Simulation summary

We ran r2SCAN+rVV10 on a rearranged, initially bare monoclinic HfO₂(001) surface at an adsorbed HBr coverage of 2.8 nm⁻² (A = 1.05 nm² per surface cell) and found that its avg. Bader partial charge prior to modification, surface Hf binding 1 added Br is 2.65 e, its final-state mean Bader charge of surface hafnium bonded to 1 added Br is 2.66 e, its mean d(Hf–O) of intact back bonds, pre-modification, surface Hf receiving 1 added Br is 2.077 Å and its average length of the unbroken Hf–O back bonds after surface modification, for surface Hf atoms with 1 added Br attached is 2.119 Å.
We ran r2SCAN+rVV10 on aluminum (110) surface, bare before adsorption, with 8.9 × 10¹⁴ F atoms/cm² adsorbed (A = 0.90 nm² per surface cell) (remark: a rebuilt layer, which a real surface needn't reach) and found that its average Bader atomic charge before the modification, for lifted surface Al bonded to 5 of the added F is -0.07 e and its mean Bader charge after the modification, lifted surface Al bonded to 5 F of the added atoms is 2.63 e.
When an otherwise bare amorphous Al₂O₃ slab carrying 5.4 adsorbed HF per nm² (A = 1.11 nm² per surface cell) is calculated with r2SCAN+rVV10 (remark: a rebuilt layer, which a real surface needn't reach; one patch of a glass that a learned potential made; the slab may be too thin), the avg. Bader partial charge prior to modification, surface Al binding 1 added F is 2.57 e, the final-state mean Bader charge of surface aluminum bonded to 1 added F is 2.60 e, the mean d(Al–O) of intact back bonds, pre-modification, surface Al receiving 1 added F is 1.778 Å and the average length of the unbroken Al–O back bonds after surface modification, for surface Al atoms with 1 added F attached is 1.802 Å.
When initially clean Si(111)-(2×2) adatom–rest-atom surface after adsorption of 7.8 H atoms per nm² (A = 1.53 nm² per surface cell) is calculated with r2SCAN+rVV10 (remark: a rebuilt layer, which a real surface needn't reach), the avg. Bader partial charge prior to modification, surface Si binding 1 added H is 0.01 e, the final-state mean Bader charge of surface silicon bonded to 1 added H is 0.66 e, the average backbond length to Si before the modification for surface Si bound to 1 of the added H (intact backbonds only) is 2.394 Å and the ⟨d(Si–Si)⟩ of the intact back bonds after modification for surface Si bonded to 1 of the added H atoms is 2.346 Å.